Computed values

bare Rh(111), surface Rh atom (bonded to 9 Rh, and to Cl of the adsorbate; 0.1 Å above the adsorbate-free surface's top heavy atom; one of 5 alike) beside reacted BCl3 (split into BCl2 (on Rh) and Cl (on Rh)), coverage 1.01 per nm² by r²SCAN+rVV10 (remark: other products may be lower) => minimum bond distance r_min(Rh–Rh) 2.64 Å, longest Rh-Rh bond distance 2.73 Å, Rh(surface)-Cl(adsorbate) bond distance 2.63 Å